Compound; Space group; System; Method; Remark; Result
polar o-Hf0.5Zr0.5O2 co-doped on the cation sublattice with Y (6.25%) and P (6.25%); -; stress-free, one quasi-random Hf14Zr14Y2P2O64 cell, uniform polarization reversal with oxygen crossing the cation planes, through Pbcm; DFT-LDA; not checked against measurements; "switching barrier 139.5 meV per formula unit; energy of the reversed state relative to the start, with the dopants left in place 11.0 meV per formula unit; spontaneous polarization (half the charge switched along c) 78.5 μC/cm²"
a-In-Zn-O (cation ratio In:Zn = 1:2); -; "O atom (bonded to 1 In and 3 Zn; 1.62 Å from the defect) at interstitial H (charge -1; as a hydroxyl; nearest metals Zn at 2.2 Å, Zn at 2.4 Å, Zn at 2.5 Å, Zn at 2.5 Å and Zn at 2.6 Å)"; LAK on r2SCAN geometries; "such values missed their lab check; a learned potential made the glass; it may ionize in a larger cell; metals trap two of the electrons, and in HSE06 such forms are almost never as stable as charge +1; includes a lasting rearrangement of the glass"; quadrupole coupling C_Q of ¹⁷O -2.53 MHz
indium phosphide InP; F-43m, #216; knocked-on indium atom, bonded to 4 P, 144-atom cell at 0 K, kicked about 3° off [-1-1-1], 68° from pointing at a bonded neighbour, on a line that passes 2.2 Å from the P atom 4.4 Å ahead; r2SCAN molecular dynamics; -; "farthest excursion of the struck atom (after a recoil of 6.91 eV) 2.74 Å; farthest excursion of the struck atom (after a recoil of 8.29 eV) 3.14 Å; farthest excursion of the struck atom (after a recoil of 11.9 eV) 5.37 Å"
o-HfO2; Pca2_1, #29; Sc-for-Hf substitution (ScHf), net spin 2 μB at charge +1 and 1 μB at charge 0; HSE; "the same atoms are lower as another defect; from an extrapolated curve; such barriers missed their lab check, and real ones can be far lower"; "classical capture barrier from the configuration-coordinate curves (hole capture at charge 0) 0.08 eV; Marcus capture barrier (hole capture at charge 0) 0.08 eV"
β-Si3N4(0001) surface with 6.0 NH2 groups and 6.0 NH groups per nm²; -; etch step (*N)2(*NH)Si(OCH3) + HF(g) + H2O(g) → (*N)2(*NH)SiF + CH3OH(g) + H2O(g) (HF replacing OCH3, with H2O as the proton's relay), 1.50 nm² cell; rev-vdW-DF2//r2SCAN+rVV10; "r2SCAN+rVV10 missed its lab check on barriers; a lower path may exist; a proton is already shared or passed in the adsorbed state"; activation barrier (from the adsorbed state) 1.80 eV
amorphous In-Ga oxide (In:Ga = 1:2); -; "O atom (bonded to 2 In and 1 Ga; 3.06 Å from the defect) at an O vacancy (charge 0; the missing O was bonded to 3 Ga; nearest metals Ga at 1.6 Å, Ga at 1.7 Å, Ga at 2.3 Å, Ga at 2.9 Å and Ga at 3.1 Å)"; HSE06 on r2SCAN geometries; "such values missed their lab check; a learned potential made the glass"; quadrupole coupling C_Q of ¹⁷O 3.16 MHz
ZnS (wurtzite), Mg content 33.3% of cation sites; -; stress-free, one quasi-random Zn32Mg16S48 cell, single domain; r²SCAN; not checked against measurements; "piezoelectric constant d33 4.3 pm/V; piezoelectric constant d31 -2.3 pm/V; piezoelectric constant d15 -5.9 pm/V; piezoelectric constant d33,f of a clamped film (along c) 2.63 pm/V"
amorphous Ga-Zn oxide (Ga:Zn = 1:1); -; "O atom (of a hydroxyl; neighbours Ga at 1.88 Å (which has 5 O), Zn at 2.12 Å (4 O); H at 0.970 Å; 0.97 Å from the defect) at interstitial H (charge +1; as a hydroxyl; nearest metals Ga at 2.4 Å, Zn at 2.7 Å, Ga at 2.8 Å, Zn at 2.8 Å and Ga at 3.4 Å)"; r2SCAN with half a core hole; "such values missed their lab check; a learned potential made the glass"; "shift of the onset of the O K-edge absorption (relative to the same atom without the defect) 2.23 eV; shift of the centroid of the O K-edge absorption (relative to the same atom without the defect) 1.07 eV"